optB86b-vdW on r2SCAN geometries gives Be diffusion via vacancies in NNb (No. 187) (occupying the Nb lattice site, associated with a missing Nb atom) (remark: not checked against measurements; activation energies built on it missed their lab check) an activation energy for migration within the (001) plane of 2.86 eV, an upper bound on the migration barrier for three-dimensional diffusion of 2.96 eV and a highest saddle-point energy for solute jumps, relative to the most stable solute–vacancy pair of 0.85 eV. DLPNO-CCSD(T)/CBS//B3LYP-D4 plus ωB97M-V/SMD solvation predicts that the aqueous oxidation of the Si-Si bond of SiF3-SiH2CH3 (a cluster model of carbon-doped silicon) by H2O2 (stepwise oxidative pathway, 1 M etchant, 3 added explicit waters) (remark: this method missed its lab check) has a free energy of activation ΔG_act (25 °C, max. rise from reactants or any prior minimum) of 74.8 kJ mol⁻¹ and a log₁₀(k_TST/s⁻¹) per bond (25 °C, [etchant] = 1 M) of -0.3. DD-PBE0 on HSE06 geometries gives substitutional Ir on the Si site in 4H-CSi (4H polytype, charge -1, spin 1, on the hexagonal site of Si, about Cs symmetry, nucleus: Ir with 4 C at 2.01 to 2.08 Å, part of the defect and with the most spin) (remark: the ground state is unsure) a net spin within the atom's Voronoi cell of 0.784 electrons. harmonic transition-state theory on r2SCAN+rVV10//rev-vdW-DF2 predicts that the reaction MoH2Cp2* → MoH2(Cp)* + (Cp)* on Si-terminated tetragonal MoSi2(112) precovered with 6.1 Cl per nm² (1.65 nm² cell) (remark: the same calculation in rev-vdW-DF2 missed its lab check on clean surfaces' barriers; the surface itself rearranges; the layer rearranges into a higher form than its reference, and a lower one may exist; the search may have missed a lower arrangement of the layer; may include a further rebuilding of the surface; DFT didn't follow the whole path; may be too fast, as any rise to the separated fragments isn't counted) has a log₁₀ of the reaction probability per gas-surface collision at 300 °C, without blocking by the layer of -20.0. transition-state theory on HSE06-D3(BJ)//r2SCAN+rVV10 with a ωB97M-V cluster correction gives the reaction Ge2H6(g) → GeH3* + GeH3* (dissociative adsorption) at the two atoms of one dimer (bare Si and bare Si) on hydrogen-covered Si0.25Ge0.75 (001) surface with 2×1 periodicity, apart from the reaction site, with in-plane lattice constrained to silicon (ε = −3.0%) (2.36 nm² supercell) (remark: r2SCAN+rVV10 missed its lab check on barriers; a lower path may exist; one random arrangement of the alloy) a log10 r (r in s⁻¹ per free site), from the gas phase at 1 Torr and 300 °C of 1.0, a log10 r (r in s⁻¹ per free site), from the gas phase at 1 Torr and 400 °C of 1.1, a log10 r (r in s⁻¹ per free site), from the gas phase at 1 Torr and 500 °C of 1.1, a log10 of the surface reaction rate constant in s⁻¹, starting from the adsorbed state, at 300 °C of 6.7, a log10 of the surface reaction rate constant in s⁻¹, starting from the adsorbed state, at 400 °C of 7.5 and a log10 of the surface reaction rate constant in s⁻¹, starting from the adsorbed state, at 500 °C of 8.1. r2SCAN + one-dimensional multiphonon theory with HSE06 coupling gives substitutional vanadium on the Ga site in beta-Ga2O3 (Ga sublattice position coordinated by 6 O atoms, mean separation 2.00 Å, total spin magnetization 1 μB (charge state +1), 2 μB (charge state 0)) (remark: from an extrapolated curve; other routes probably dominate; depends on where the coupling is taken; such values missed their lab check badly, and real capture can be far faster) a direct multiphonon electron capture cross-section at room temperature, charge state +1 of 3.7e-21 cm². rev-vdW-DF2 predicts that CH2CH2I on the (111) surface of rhodium precovered with 9.9 fluorine atoms per nm² (supercell area of 1.01 nm²) has a shortest interfacial C–Rh bond, adsorbate C to surface Rh of 2.13 Å, a shortest interfacial I–Rh bond, adsorbate I to surface Rh of 2.68 Å, a C–H bond length in the adsorbate of 1.10 Å, a carbon–carbon bond length in the adsorbate of 1.49 Å and a C–I bond length in the adsorbate of 2.21 Å. r²SCAN predicts that a Ga atom (bonded to 4 O; 3.80 Å from the defect) at an O vacancy (charge 0; the missing O was bonded to 1 Ga and 2 Zn; nearest metals Zn at 1.6 Å, Zn at 1.6 Å, Ga at 1.6 Å, Zn at 3.2 Å and Zn at 3.4 Å) in amorphous Ga-Zn oxide (Ga:Zn = 1:5) (remark: such values missed their lab check; a learned potential made the glass) has a ⁷¹Ga quadrupole coupling C_Q (eQV_zz/h) of 10.1 MHz and a quadrupolar asymmetry of 0.39. DD-PBE0 on HSE06 geometries predicts that a defect pair of substitutional N on the O site and substitutional N on the O site in tetragonal rutile O2Sn (charge -1, spin 1/2, about Cs symmetry, nucleus: O with 3 Sn at 2.06 to 2.07 Å, 2.95 Å from the atom with the most spin, mean of 2 alike) has a ¹⁷O isotropic hyperfine coupling constant of -2.61 MHz, an electron–nuclear dipolar coupling constant T for ¹⁷O (A∥ = A_iso + 2T) of -2.34 MHz, an e²qQ/h for ¹⁷O of 6.53 MHz and a net spin within the atom's Voronoi cell of 0.012 electrons. r2SCAN+rVV10 gives the reaction N-H* + B2H6 → N-B2H5* + H2 (first ligand exchange) on NH2/NH-terminated β-Si3N4(0001) (6.0 NH2 nm⁻², 6.0 NH nm⁻²) (1.50 nm² supercell) (remark: this method missed its lab check on barriers; a higher saddle may lie on the way; other bonds change too; the saddle covers only a later part of the step; the saddle covers only part of the step) a reverse barrier from the adsorbed products of 1.62 eV. r2SCAN+rVV10 predicts that initially bare Au(111), after adsorbing 13.7 Cl per nm² (0.87 nm² cell) (remark: a rebuilt layer, which a real surface needn't reach) has a mean net Bader charge before modification, lifted surface Au atoms bonded to 4 added Cl atoms of -0.04 e and a mean Bader charge after the modification, lifted surface Au bonded to 4 Cl of the added atoms of 0.83 e. optB88-vdW//rev-vdW-DF2 predicts that the reaction Al(C2H5)3* → Al(C2H5)2* + C2H5* on Al/Sc-terminated Al3Sc(111) precovered with 3.4 N(CH3)2 per nm² (supercell area of 1.16 nm²) (remark: the same calculation in rev-vdW-DF2 missed its lab check on clean surfaces' barriers; the layer rearranges into a higher form than its reference, and a lower one may exist) has an Ea from the adsorbed reactant of 0.87 eV. HSE06 gives substitutional Tc on the Ti site in rutile O2Ti (No. 136) (spin magnetic moments of 2 and 3 μB in charge states +1 and 0, respectively) (remark: depends on the cell's size; such barriers missed their lab check, and real ones can be far lower) a classical barrier for electron capture at charge state +1 (configuration-coordinate diagram) of 0.26 eV and a Marcus electron-capture barrier, q = +1 of 0.29 eV. r2SCAN+rVV10 predicts that BCl3 on alpha-cristobalite SiO2(101) bearing 4.9 surface NH2 groups per nm² (not dissociated, surface concentration 0.61E14 cm-2) (remark: not checked against measurements; the surface is metastable, as it has a lower form) has a ΔE_ads (negative means binding) of -1.62 eV. r2SCAN+rVV10 predicts that GaN(0001) with three F for every four top Ga atoms, after adsorption of 5.7 HF per nm² (1.05 nm² supercell) (remark: a rebuilt layer, which a real surface needn't reach; from a provisional projection; the polar slab has an unscreened field) has a mean F–Ga bond ICOHP for added F coordinated by 1 Ga and 1 H atoms of -4.76 eV, a mean ICOBI bond order per F–Ga bond for added F bonded to 1 Ga and 1 H of 0.41, a mean ICOHP(F–H) for added F with 1 Ga and 1 H neighbours of -5.73 eV and an avg. F–H ICOBI, added F coordinated by 1 Ga and 1 H atoms of 0.40. HSE06 predicts that He interstitial migration in zircon-type HfO4Si (path: the lowest for long-range travel along one line, charge 0) (remark: not checked against measurements) has a lowest principal value of the elastic dipole difference, saddle point minus orientation-averaged ground state (positive = expansive) of -1.0 eV, a middle principal value of the elastic dipole difference between the transition state and the orientational average of the ground state, positive for expansion of -0.1 eV and a largest eigenvalue of ΔPij = Pij(saddle) − ⟨Pij(ground state)⟩ averaged over orientations (positive for lattice expansion) of 2.0 eV. r2SCAN + T-matrix gives substitutional Ta on the Ge site in zincblende GeSi (No. 216) (ordered structure, charge state -1, 2 unpaired electrons) (remark: not checked against measurements; leaves out scattering by the defect's spin or reorientation; the real, disordered material conducts heat much less well) a frequency of the lowest phonon-scattering resonance, sharp or broad, determined from scattering phase shifts of 2.2 THz. LAK on r2SCAN geometries predicts that an O atom (bonded to 3 In and 1 Ga; 3.35 Å from the defect) at interstitial H (charge -1; as a hydroxyl; nearest metals In at 2.1 Å, In at 2.4 Å, In at 2.4 Å, In at 2.7 Å and In at 2.8 Å) in amorphous In-Ga mixed oxide with a molar In-to-Ga ratio of 2:1 (remark: such values missed their lab check; a learned potential made the glass; the structure isn't a minimum in HSE06; it may ionize in a larger cell; metals trap two of the electrons, and in HSE06 such forms are almost never as stable as charge +1) has a C_Q(¹⁷O) of -1.81 MHz. rev-vdW-DF2 gives N2* → 2 N* on the Al-terminated (100) surface of NiAl (remark: not checked against measurements) a reaction energy with each species adsorbed separately of -2.02 eV. r2SCAN+rVV10 predicts that the reaction NH2(g) + H* → NH3(g) (abstraction by a radical) at a surface N atom on H-covered (000-1) surface of InN (H adatoms at 0.75 per surface atom, 1.30 nm² cell) has a d(N–H) at the TS (bond formed) of 1.27 Å, a d(N–H) at the TS (bond cleaved) of 1.24 Å and a lower bound on the TS imaginary frequency of 1470 cm^-1. r2SCAN with semicore states predicts that a Zn atom (bonded to 4 O at 1.98 to 2.04 Å) in amorphous In-Zn mixed oxide with a molar In-to-Zn ratio of 1:3 (quenched sample no. 5, free of defects) (remark: such values missed their lab check; a learned potential made the glass; the sign means little, as η is near 1) has a C_Q (e²qQ/h) of ⁶⁷Zn of -15.9 MHz. r²SCAN predicts that Ni2Si (No. 62) (Co2Si-type cell with c > a > b, [001] shear loading on (010), otherwise stress-free) has a strain normal to the shear plane at 21% shear strain of 4.4 % and a strain normal to the shear plane at 24.5% shear strain of 5.6 %. rev-vdW-DF2//r2SCAN+rVV10 gives the ligand transfer F* + SiCl3(CH3) → Cl* + SiFCl2(CH3), which hands Cl to a top Zn atom (originally bonded to 4 F and 1 O) on fluorinated wurtzite ZnO(10-10), with 11.9 F per nm² (1.34 nm² cell) (remark: not checked against measurements; the surface is metastable, as it has a lower form) a ΔE of the deepest bound state found vs. the separated reactants of -1.43 eV and a ΔE from the most strongly bound state found to the isolated products of 0.43 eV. RPBE//rev-vdW-DF2 predicts that the reaction Ti(CH3CH(CH3)O)4* → Ti(CH3CH(CH2)O)(CH3CH(CH3)O)3* + H* on Si/Ti-terminated Ti5Si3(0001) (remark: the program warned about an electronic state) has an Ea from the adsorbed reactant of 1.31 eV and an Ea,app (from the gas-phase reactant) of 0.36 eV. r2SCAN-D4/SMD//B3LYP-D4 predicts that the aqueous cleavage of the Zr-O bond of Zr(OH)2F-OZr(OH)3 (a cluster model of ZrO2) by H3PO4 (3 further explicit waters, etchant at 1 mol/L, a path on which the metal first binds the new group) (remark: this method missed its lab check; the metal has fewer neighbors than in many solids, so may react far more easily than its film; the metal may hold too few waters; ωB97M-V's barriers on metals are below measured ones; forms with a further bridge, which can be much lower, were left out) has a ΔG‡(25 °C, largest rise from reactants or any earlier minimum, incl. off-path) of 43.3 kJ mol⁻¹ and a log₁₀(k_TST/s⁻¹) per bond (25 °C, [etchant] = 1 M) of 5.2. HSE06 gives substitutional Bi on the Mo site in freestanding 2H-MoSe2 monolayer a highest stable charge state of 1 e and a q_min (stable charge states) of -1 e. HISS predicts that one H sitting in an O vacancy of amorphous In-Ge oxide having In:Ge = 5:1 (n = 12 electron-trap sites, EF = E_CBM) (remark: a learned potential made the glass; not checked against measurements) has a proportion of sites with a stable charge of +1 of 100 %. HSE06 gives V_As near the Al2O3/GaAs(001) interface (Ga-terminated GaAs) (7.6 Å into the GaAs from interface 1, the upper cation-terminated (001) face of GaAs against Al2O3, site bonded to 4 Ga) (remark: one site in one model; the defect moves or rebonds away from this site; this method missed its lab check) an A_iso(69Ga) of the atom with the highest spin population, q = -2 of 620.5 MHz. r²SCAN gives substitutional Mn on the Zr site in orthorhombic perovskite O3PbZr (No. 55) a nearest-neighbor Mn-O distance (charge state +3) of 1.75 Å, a Mn off-site displacement, q = +3 of 0.14 Å, a nearest-neighbor Mn-O distance (charge state 0) of 1.90 Å, a Mn off-site displacement, q = 0 of 0.04 Å, a nearest-neighbor Mn-O distance (charge state -1) of 1.95 Å and a Mn off-site displacement, q = -1 of 0.01 Å. r2SCAN+rVV10 predicts that a surface Co atom (bonded to 9 Co, and to Cl of the adsorbate; 0.1 Å above the adsorbate-free surface's top heavy atom; one of 4 alike) beside intact adsorbed ZrCl4 on clean Co(0001) surface (coverage 1.19 × 10¹⁴ cm⁻²) has a shortest Co–Co bond length of 2.42 Å, a d_max(Co–Co) of 2.51 Å and a Co–Cl(ads) bond length of 2.53 Å. DD-PBE0 on HSE06 geometries predicts that a defect pair of substitutional La on the Hf site and substitutional Al on the Zr site in HfO4Zr (No. 7) (polar orthorhombic phase, Hf and Zr in alternate (001) planes, charge -1, spin 1/2, about C1 symmetry, nucleus: Al with 5 O at 1.84 to 1.99 Å, part of the defect, 1.88 Å from the atom with the most spin) (remark: this charge is never the stable one; the isotropic part lacks core polarization) has a ²⁷Al isotropic hyperfine coupling constant of -9.81 MHz and a ²⁷Al anisotropic hyperfine constant b (A∥ = a + 2b) of 1.00 MHz. harmonic transition-state theory on optB88-vdW//rev-vdW-DF2 gives the AlH2Cl* → AlH2* + Cl* step on a η2-CuAl(001) slab with Al/Cu termination, Miller indices referred to axes b < c < a (remark: the same calculation in rev-vdW-DF2 missed its lab check on barriers) a log10 of the forward rate coefficient in s⁻¹ at 200 °C of 9.8, a log10 of the forward rate coefficient in s⁻¹ at 300 °C of 10.2, a log10 of the forward rate coefficient in s⁻¹ at 400 °C of 10.5, a log10(k_rev/s⁻¹) at 300 °C, per site at unit coverages of 10.0 and a log10 of the reaction probability per incident gas molecule at 300 °C of 0.0.